Simulation summary

MACE-MPA-0 (machine-learned potential) predicts that In2BiSbO8 [Immm] has a bulk modulus K of 143 GPa.

DFT-LDA gives Ir2BaSb2 [I4/mmm] a lowest zone-centre optic mode frequency (negative when imaginary) of 72.72 cm⁻¹.

GW (G0W0@r2SCAN) gives Al4ScP5 [I-4] a calculated band gap of 2.67 eV.

PET-OMat-S (machine-learned potential) gives Be2Ge2P3Bi [C2] a Voigt–Reuss–Hill shear modulus of 45.28 GPa, an E_VRH of 111.0 GPa, a Voigt-Reuss-Hill Poisson ratio ν_VRH of 0.226, a longitudinal wave velocity of the polycrystalline aggregate of 5.157 km/s, an aggregate shear-wave velocity V_S of 3.068 km/s and a Debye temperature derived from elastic moduli of 372.1 K.

GW (G0W0@r2SCAN) gives Ba2CuO2I [R-3m] a calculated direct gap E_g,dir of 3.409 eV.

rVV10 predicts that ordered Sn0.25Ge0.75Se [Pm] has a conduction-band effective mass of 0.32 m₀.

optPBE-vdW gives tetragonal YNbO4 [I41/a] a heat of formation of -3.46 eV/atom.

rVV10 gives NiC2N2Se2 [C2/m] a Voigt–Reuss–Hill shear modulus of 13.28 GPa, an E_VRH of 34.27 GPa, a highest Γ-point phonon frequency of the simulation cell of 2099 cm⁻¹, a maximum site-projected spin moment of 1.276 μ_B and a Voigt-Reuss-Hill Poisson ratio ν_VRH of 0.291.